Computed values

3R-NbS2 (R3m), scheme: MBD-FI, parts: layers; HSE06+MBD-FI; HSE06+MBD-FI exfoliation energy 23.3 meV/Å²
NaLiMo2O2Br2F8 (P-1, triclinic), scheme: MBD-FI, parts: layers; HSE06+MBD-FI (remark: unreliable with an alkali metal); HSE06+MBD-FI exfoliation energy 8.0 meV/Å²